- La2TiPt3Ge4 (space group P-4m2): r2SCAN states at Fermi level with spin-orbit coupling 0.45 per eV per atom
- Na3Ca2TeO6 (space group C2/m): r2SCAN states at Fermi level with spin-orbit coupling 0.14 per eV per atom
- Sr4Au9In13 (space group P-6m2): r2SCAN states at Fermi level with spin-orbit coupling 0.40 per eV per atom
- PdPtZn2 (space group Fm-3m): r2SCAN states at Fermi level with spin-orbit coupling 0.36 per eV per atom
- Sc2SnS (space group R3m): r2SCAN states at Fermi level with spin-orbit coupling 0.56 per eV per atom
- BaAu4Al4 (space group P42/nmc): r2SCAN states at Fermi level with spin-orbit coupling 0.40 per eV per atom
- Au5Sb (space group C2/m): r2SCAN states at Fermi level with spin-orbit coupling 0.37 per eV per atom
- Hf3ZnO (space group Cmcm): r2SCAN states at Fermi level with spin-orbit coupling 0.52 per eV per atom, cohesive energy with spin-orbit coupling 5.70 eV/atom
- Y3RhSn3Ge2 (space group P-62m): r2SCAN states at Fermi level with spin-orbit coupling 0.66 per eV per atom
- BaAc2Tl3 (space group P4/mmm): r2SCAN states at Fermi level with spin-orbit coupling 0.72 per eV per atom
- MgAuAl3 (space group I4mm): r2SCAN states at Fermi level with spin-orbit coupling 0.22 per eV per atom
- In4BiTe2 (space group C2/m): r2SCAN+rVV10 states at Fermi level with spin-orbit coupling 0.31 per eV per atom
- WMoRuPt (space group Pmmm): r2SCAN states at Fermi level with spin-orbit coupling 0.56 per eV per atom
- Li3Pu3TaS8 (space group R-3m): r2SCAN states at Fermi level with spin-orbit coupling 0.35 per eV per atom
- Sr2IrSn6 (space group Amm2): r2SCAN states at Fermi level with spin-orbit coupling 0.48 per eV per atom
- Hf4AuSb (space group C2/m): r2SCAN states at Fermi level with spin-orbit coupling 0.51 per eV per atom